orthorhombic CrTlO<sub>4</sub> (Pnma, No. 62) / r2SCAN / electron mass parallel to the b-axis: 1.4 m_e / electron effective mass along a: 13 m_e / electron effective mass along c: 23 m_e